Simulation summary

With r2SCAN + spin-orbit coupling, we obtain for TiAsTe in No. 71 (remark: The undoped crystal's own electrons and holes change the coefficient by 10 μV/K or more up to 10²¹ per cm³ at 300 K, up to 10²¹ at 600 K and up to 10²¹ at 900 K, and the second set's often at heavier doping and lower temperature too. Those values, of which some even have their sign reversed, hang on the overlap, and on giving electrons and holes the same relaxation time. r2SCAN can close a real gap. HSE06 gives these bands no gap) an intrinsic carrier concentration at 300 K of 2.3e+20 per cm³, an intrinsic carrier concentration at 600 K of 2.9e+20 per cm³ and an intrinsic carrier concentration at 900 K of 4.1e+20 per cm³.
With r2SCAN + spin-orbit coupling, we obtain for cubic Na3Sb in Fm-3m (remark: The undoped crystal's own electrons and holes change the coefficient by 10 μV/K or more up to 10¹⁸ per cm³ at 900 K, and the second set's often at heavier doping and lower temperature too. Those values hang on the gap, and on giving electrons and holes the same relaxation time. r2SCAN usually makes a gap too narrow. HSE06 gives these bands a gap of 0.96 eV) an intrinsic carrier concentration at 600 K of 3.3e+15 per cm³ and an intrinsic carrier concentration at 900 K of 1.9e+17 per cm³.
Calculations on Y3AgO6 in P-1 with r2SCAN + spin-orbit coupling (remark: The undoped crystal's own electrons and holes change the coefficient by 10 μV/K or more up to 10¹⁸ per cm³ at 900 K, and the second set's often at heavier doping and lower temperature too. Those values hang on the gap, and on giving electrons and holes the same relaxation time. r2SCAN usually makes a gap too narrow. HSE06 gives these bands a gap of 2.47 eV) yield an intrinsic carrier concentration at 900 K of 1.1e+17 per cm³.
Calculations on Hg3BeSe4 in No. 121 with HSE06 + spin-orbit coupling yield an intrinsic carrier concentration at 600 K of 8.7e+15 per cm³ and an intrinsic carrier concentration at 900 K of 2e+17 per cm³.
With r2SCAN + spin-orbit coupling, we obtain for Cu2WS4 in P-42m an intrinsic carrier concentration at 900 K of 4.7e+16 per cm³.
With HSE06 + spin-orbit coupling, we obtain for LiIrSn4 in No. 140 an intrinsic carrier concentration at 300 K of 3.9e+20 per cm³, an intrinsic carrier concentration at 600 K of 4.7e+20 per cm³ and an intrinsic carrier concentration at 900 K of 5.8e+20 per cm³.
With HSE06 + spin-orbit coupling, we obtain for Y6PdBr10 in P-1 an intrinsic carrier concentration at 600 K of 1.1e+17 per cm³ and an intrinsic carrier concentration at 900 K of 2.7e+18 per cm³.
With r2SCAN + spin-orbit coupling, we obtain for InSbO4 (indium antimonate) in No. 14 an intrinsic carrier concentration at 900 K of 1.6e+15 per cm³.
Calculations on BiCuSe2 in No. 62 with HSE06 + spin-orbit coupling yield an intrinsic carrier concentration at 600 K of 1.2e+17 per cm³ and an intrinsic carrier concentration at 900 K of 2.9e+18 per cm³.
Calculations on 2H delafossite silver cobaltite with r2SCAN+U + spin-orbit coupling yield an intrinsic carrier concentration at 900 K of 2.2e+16 per cm³.
Calculations on ordered Hg0.25Zn0.75Se in No. 31 with HSE06 + spin-orbit coupling yield an intrinsic carrier concentration at 900 K of 9e+14 per cm³.
Calculations on ordered In0.5Ga0.5N in No. 26 with HSE06 + spin-orbit coupling yield an intrinsic carrier concentration at 900 K of 1.6e+15 per cm³.
With HSE06 + spin-orbit coupling, we obtain for MgCd7O8 in P3m1 an intrinsic carrier concentration at 900 K of 9e+15 per cm³.
With HSE06 + spin-orbit coupling, we obtain for Hg2CdSe2S in No. 36 an intrinsic carrier concentration at 300 K of 6.8e+13 per cm³, an intrinsic carrier concentration at 600 K of 4.6e+16 per cm³ and an intrinsic carrier concentration at 900 K of 5.6e+17 per cm³.
Calculations on SrCuSbOSe2 in No. 11 with HSE06 + spin-orbit coupling yield an intrinsic carrier concentration at 900 K of 5e+15 per cm³.
Calculations on alpha-tin(II) oxide in No. 129 with HSE06 + spin-orbit coupling yield an intrinsic carrier concentration at 300 K of 1.4e+17 per cm³, an intrinsic carrier concentration at 600 K of 4.3e+18 per cm³ and an intrinsic carrier concentration at 900 K of 1.7e+19 per cm³.
With r2SCAN + spin-orbit coupling, we obtain for Cu2Te2Se5 in No. 12 (remark: The undoped crystal's own electrons and holes change the coefficient by 10 μV/K or more up to 10²¹ per cm³ at 300 K, up to 10²¹ at 600 K and up to 10²¹ at 900 K, and the second set's often at heavier doping and lower temperature too. Those values hang on the overlap, and on giving electrons and holes the same relaxation time. r2SCAN can close a real gap) an intrinsic carrier concentration at 300 K of 1.8e+20 per cm³, an intrinsic carrier concentration at 600 K of 3.2e+20 per cm³ and an intrinsic carrier concentration at 900 K of 5e+20 per cm³.
With HSE06 + spin-orbit coupling, we obtain for n = 2 Ruddlesden–Popper Ba3Hf2S7 an intrinsic carrier concentration at 900 K of 1.3e+16 per cm³.
Calculations on CaMgGe in No. 62 with HSE06 + spin-orbit coupling yield an intrinsic carrier concentration at 300 K of 6.7e+16 per cm³, an intrinsic carrier concentration at 600 K of 2.9e+18 per cm³ and an intrinsic carrier concentration at 900 K of 1.5e+19 per cm³.
With r2SCAN + spin-orbit coupling, we obtain for Ag2SiP2 in No. 122 (remark: The undoped crystal's own electrons and holes change the coefficient by 10 μV/K or more up to 10¹⁸ per cm³ at 600 K and up to 10¹⁹ at 900 K, and the second set's often at heavier doping and lower temperature too. Those values, of which some even have their sign reversed, hang on the gap, and on giving electrons and holes the same relaxation time. r2SCAN usually makes a gap too narrow. HSE06 gives these bands a gap of 0.62 eV) an intrinsic carrier concentration at 300 K of 5.6e+15 per cm³, an intrinsic carrier concentration at 600 K of 4.6e+17 per cm³ and an intrinsic carrier concentration at 900 K of 2.7e+18 per cm³.
Calculations on Ag2GeSeS2 in No. 36 with HSE06 + spin-orbit coupling yield an intrinsic carrier concentration at 900 K of 6.4e+15 per cm³.
Calculations on Cu2MgSn3S8 in No. 166 with r2SCAN + spin-orbit coupling (remark: The undoped crystal's own electrons and holes change the coefficient by 10 μV/K or more up to 10¹⁸ per cm³ at 600 K and up to 10¹⁹ at 900 K, and the second set's often at heavier doping and lower temperature too. Those values, of which some even have their sign reversed, hang on the gap, and on giving electrons and holes the same relaxation time. r2SCAN usually makes a gap too narrow. HSE06 gives these bands a gap of 1.40 eV) yield an intrinsic carrier concentration at 600 K of 1e+17 per cm³ and an intrinsic carrier concentration at 900 K of 2.8e+18 per cm³.
Calculations on Zr3Pt4Sb4 in No. 121 with HSE06 + spin-orbit coupling yield an intrinsic carrier concentration at 600 K of 2.1e+14 per cm³ and an intrinsic carrier concentration at 900 K of 3.7e+16 per cm³.
Calculations on beta-NaFeO2-type magnesium tin nitride with r2SCAN + spin-orbit coupling yield an intrinsic carrier concentration at 900 K of 3e+15 per cm³.